| crystal | space group | theory | result |
|---|---|---|---|
| La$_2$NiPdGe$_4$ | Amm2 | r²SCAN | reflectance (λ = 450 nm) 45 %; reflectance (λ = 550 nm) 48 %; reflectance (λ = 633 nm) 47 %; reflectance (λ = 650 nm) 48 % |
| TiW | P21/m | r²SCAN | Ti 3d orbital occupancy per atom 2.9; DOS-weighted average of E − E$_F$ over occupied Ti 3d states -1.38 eV; W 5d orbital occupancy per atom 5.1; DOS-weighted average of E − E$_F$ over occupied W 5d states -2.16 eV |
| Ba$_5$(AsO$_4$)$_2$(SO$_4$)S | Pm | r2SCAN shifted to the HSE06 gap | lowest photon energy with direct absorption coefficient α$_{dir}$ ≥ 1 μm⁻¹ 4.57 eV; calculated optical absorption onset relative to E$_g$ 0.73 eV; lowest photon energy with direct absorption coefficient α$_{dir}$ ≥ 10 μm⁻¹ 5.28 eV; direct-transition absorption coefficient α(589 nm) 0.00 per μm; ideal solar cell efficiency for a 0.5 μm thick absorber with direct absorption only 0.0 % |
| CsNaSiS$_3$ | P$\bar{1}$ | r2SCAN+rVV10 | conduction-band density-of-states effective mass 3.2 m₀; effective conduction band density of states (300 K) 1.4e+20 cm⁻³; splitting between the lowest and second-lowest conduction bands 0.44 eV; hole effective mass 3.5 m₀; hole DOS mass m$_{dh}$ 6.5 m₀; N$_V$ (300 K) 4.2e+20 cm⁻³ |
| HfRuIrIn | F$\bar{4}$3m | r²SCAN | interband imaginary permittivity ε″ at 3 eV 17; interband imaginary permittivity ε″ at 5 eV 18 |
| Cu$_{15}$Ga$_4$Si | P4/mmm | r²SCAN | unscreened intraband plasma energy 7.78 eV; minimum unscreened ħω_p over polarizations 7.25 eV; lowest plasmon energy 16.69 eV; negative of the ratio of the real to the imaginary part of the permittivity at 633 nm 0.97; solar-weighted absorptance of an optically thick sample 22 %; daylight transmittance of a 10 nm film 31 % |
| Sr$_2$YUS$_6$ | P2$_1$/c | r2SCAN+rVV10 | strontium electric field gradient (V$_{zz}$) -3.61 ×10²¹ V/m²; electric field gradient asymmetry η at the strontium nucleus 0.50; Sr quadrupolar coupling constant C$_Q$ (absolute value) 26.6 MHz; highest ν$_{NQR}$(Sr) 4.34 MHz; yttrium electric field gradient (V$_{zz}$) 1.56 ×10²¹ V/m²; electric field gradient asymmetry η at the yttrium nucleus 0.77 |
| LaY$_2$Zr | R3m | r²SCAN | volume 31.2 Å³/atom |
| Hf3Pd12Bi | P4/mmm | r²SCAN | average Bader charge of Hf 1.85 e; average Bader charge of Pd -0.51 e; average Bader charge of Bi 0.54 e |
| Rb$_2$Ho$_2$HfS$_6$ | C2/m | r2SCAN+rVV10 | effective mass of electrons 0.67 m₀ |
| BaNiFeF$_7$ | Cc | r2SCAN+U | Néel temperature 33 K; mean-field ordering temperature 118 K; Weiss constant θ -118 K; magnon band width 14 meV; maximum magnon velocity v$_{max}$ 4.1 km s⁻¹; lowest magnon velocity 1.8 km s⁻¹ |
| CuAlW$_2$O$_8$ | P2/c | r²SCAN | Pugh's ductility index (B/G) 2.38; longitudinal elastic wave velocity (v$_l$) 6.15 km s⁻¹; transverse sound velocity 3.19 km s⁻¹; v$_m$ 3.57 km s⁻¹; characteristic Debye temperature Θ 487 K; κ$_L$,min 1.5 W/m·K |